interstitial F in a-InGaZnO₄ at a reduced density of 5.53 g/cm³, site where it relaxes to a fluoride ion in charge state -1, F coordinated to two Zn atoms at 1.95 and 2.08 Å, EF at the CBM, relative to ½F₂ by HISS (remark: a learned potential made the glass; not checked against measurements; one site in one model) → formation energy in charge state -1 -3.62 eV
Cp adsorbed on Co(0001) by rev-vdW-DF2 (remark: this method missed its lab check) → formation energy ΔEf with respect to gaseous CH₄ and H₂ 4.25 eV
CHCHC adsorbed on Ru(10-15) by RPBE//rev-vdW-DF2 (remark: the same calculation in rev-vdW-DF2 missed its lab check) → formation energy ΔEf with respect to gaseous CH₄ and H₂ 3.20 eV
O interstitial in amorphous In-Zn-O (In:Zn = 1:2), at a site where it rests at charge 0 as a peroxide ion, with O bonded to In at 2.23 Å, In at 2.32 Å, and O bonded to In at 2.19 Å, In at 2.29 Å, In at 2.41 Å, Fermi level at the conduction band minimum, against ½O2 by HSE06 (remark: a learned potential made the glass; not checked against measurements, and a related check on crystals missed; one site in one model) → formation energy in charge state 0 0.82 eV, formation energy in charge state -2 -0.61 eV
CHNH adsorbed on Mo(321) by RPBE//rev-vdW-DF2 (remark: the same calculation in rev-vdW-DF2 missed its lab check) → formation energy referenced to gas-phase CH₄, NH₃ and H₂ 0.87 eV
ring-C5 adsorbed on Rh(211), ring-C5: a ring of bare carbon atoms by rev-vdW-DF2 (remark: this method missed its lab check; the surface itself rearranges) → formation energy ΔEf with respect to gaseous CH₄ and H₂ 8.98 eV
CH3N(CH3)CH2C(CH3)(O)O adsorbed on Cu(111) by rev-vdW-DF2 (remark: this method missed its lab check) → ΔE_form (ref. CH₄(g), NH₃(g), H₂O(g), H₂(g)) 4.79 eV
atomic Cu adsorbed on Al-terminated θ-CuAl2(001) precovered with 2.7 Al per nm², supercell area of 1.46 nm² by RPBE//rev-vdW-DF2 (remark: the same calculation in rev-vdW-DF2 missed its lab check on clean surfaces) → formation energy with solid elemental Cu as reference -0.32 eV